Calculated properties

gas-phase reaction YCp3(py) → YCp3 + pyridine, py: pyridine / PBE0-D3(BJ) / Y-N distance to the leaving ligand in the reactant 2.584 Å / total Wiberg-Mayer bond order to the leaving ligand 0.32 / relaxed force constant of the bond that breaks 54 N/m / Bader charge on the leaving ligand in the reactant 0.03 e / electronic dissociation energy to unrelaxed fragments 99 kJ/mol
V_O + 2 H near the a-Al2O3/a-InGaZn4O7 interface, 0.2 angstroms inside the InGaZn4O7 (amorphous) from interface 2 / hybrid DFT (HSE06) (remark: one site in one model) / net spin moment (charge state +1) 1 μB / largest Hirshfeld spin of one atom, on In (charge state +1) 0.33 μB
asymmetric 86° (8 -9 1 5)/(4 -3 -1 -15) grain boundary in hcp Ru / DFT (r2SCAN) (remark: not checked against measurements) / grain boundary energy 2.27 J/m²
pristine RuAl (110) facet, surface Ru atom (bonded to 6 Al and 4 Ru, and to O of the adsorbate; level with the adsorbate-free surface's top heavy atom) beside intact adsorbed HCOOH, surface coverage 1.00 nm⁻² / PBEsol ΔSCF on r2SCAN+rVV10 geometries (remark: its lab check passed, but had no case like this; its calibration, in a metal, may not carry over; at best metastable, as a reacted form is lower) / core-level Ru 3d5/2 binding energy (from the Fermi level, calibrated to one measured line) 278.69 eV
W in Im-3m, Li on W's site at the coherent twin boundary on (112) / PBEsol on r2SCAN geometries (remark: not checked against measurements; the reference site may not be converged) / segregation energy (on the site nearest the fault plane, negative if bound) 0.245 eV / segregation energy (on the lowest site near the fault, negative if bound) -0.176 eV
a-InGaZnO (In:Ga:Zn = 1:1:2) with one O atom replaced by N, O site, d(Ga–O) = 1.84, 1.88 Å and d(Zn–O) = 1.97 Å in the defect-free cell / HSE06 (relaxed in HSE06) (remark: a learned potential made the glass; not checked against measurements, and a related check on crystals missed; one site in one model) / reaction energy of filling the O vacancy (negative if favourable) (from ½N2, charge 0 when empty and -1 when filled, Fermi level at the conduction band minimum) -0.29 eV / reaction energy of filling the O vacancy (negative if favourable) (from ½N2, charge +2 when empty and -1 when filled, Fermi level at the conduction band minimum) 0.41 eV
Si dangling bond (three Si back bonds) near the interface of Al2O3/SiO2/Si(001), 0.7 Å into the silicon from its lower (001) interface with SiO2 (interface 4) / hybrid DFT (HSE06) (remark: one site in one model) / net spin moment (charge state 0) 1 μB / length of the Si atom's shortest bond, to Si (charge state 0) 2.331 Å / intrinsic atomic orbital (IAO) charge of the Si atom (charge state 0) -0.04 e / largest Hirshfeld spin of one atom, on Si (charge state 0) 0.57 μB
cyclo[CH2CH2CHCHCH] adsorbed on the Si-terminated (112) surface of tetragonal MoSi2 / r2SCAN+rVV10//rev-vdW-DF2 (remark: the same calculation in rev-vdW-DF2 missed its lab check; the surface itself rearranges) / formation energy (against CH4(g) and H2(g)) 4.44 eV